Simulation summary

With DFT-r2SCAN, we obtain for Zn7Pt4La3 (Immm) a formation energy per atom of -0.7 eV per atom.